Simulation summary

reduced-density amorphous InGaZnO$_4$ (ρ = 5.53 g cm⁻³), O atom (bonded to 1 Ga and 2 Zn; 3.81 Å from the defect) at interstitial H (charge +1; as a hydroxyl; nearest metals Ga at 2.5 Å, In at 2.7 Å, In at 2.7 Å, In at 2.8 Å and Zn at 3.1 Å) / LAK on r2SCAN geometries (remark: such values missed their lab check; a learned potential made the glass) / ¹⁷O quadrupolar coupling constant C_Q 5.11 MHz